Computed values

Q: What does PBEsol give for tetragonal PtPd2NiSi4 (space group P4mm)?
A: The E_f is -0.58 eV per atom.

Q: What does PBE give for hexagonal DyLaNi8B2 (space group P6/mmm)?
A: The E_f is -0.48 eV per atom.